Simulation summary

At the GGA-PBEsol level, CsKPdC2 in P41212 shows a bulk modulus of 35 GPa.
At the r²SCAN+rVV10 level, La4RuN5 in Immm shows a shear modulus of 74 GPa and a Young's modulus of 190 GPa.
At the HSE06, of the electrons alone, at long wavelengths level, Li2PdC2 in P-3m1 shows a birefringence of 0.058 and a refractive index of 2.954.
According to r²SCAN, spinel LiNi2O4 has a formation energy of -1.32 eV/atom.
According to r²SCAN, the (0001) facet of Bi2TeS2 in R-3m has an ionization energy of 6.40 eV.
At the r²SCAN+U level, the (40-1) surface of CrNbO4 in C2/m shows a surface energy of 1.08 J/m2.
At the r²SCAN level, Lu2NiP2 in P63/mmc shows a volume of 17.8 Å³/atom.
According to r²SCAN's bands fitted to HSE06's (with spin-orbit coupling), Tl2CuCdScTe4 in R3m (temperature: 600, bands: hse06, doping: 19) has a band gap of the bands used, in HSE06 with spin-orbit coupling, negative for an overlap of 0.75 eV.
According to r²SCAN+rVV10, CsCuHg5As4Te4Se8 in I-4 has a density of 6.35 g/cm³, an energy above competing phases of 12 meV/atom and a cohesive energy of 2.55 eV/atom.
According to r²SCAN+rVV10, the (11-21) facet of NbMo2Tc3 in P-3m1 has a work function of 4.13 eV.
At the r²SCAN, for the best-conducting or the mean polarisation level, Ca9Pd in Cmcm shows an energy of the lowest plasmon for the best-conducting or the mean polarisation of 4.18 eV.
At the strained cells' levels (r²SCAN, without spin-orbit coupling) level, BaCu2SnSe4 in Ama2 shows a holes' deformation potential of 1.4 eV.
According to Boltzmann transport at a constant relaxation time (r²SCAN's bands fitted to HSE06's, with spin-orbit coupling), Ca2LaGeN in P4/mbm (temperature: 300, bands: hse06) has a Seebeck coefficient without doping at 300 K of -8 μV/K.
At the r²SCAN level, NdAsSe in Amm2 shows an electronic permittivity of 13.54.
At the r²SCAN level, HfVN3 in C2/c shows a computed band gap of 1.89 eV.
At the r²SCAN+rVV10 level, TlGa13Te20 in R3 shows a shear modulus of 15 GPa and a Young's modulus of 39 GPa.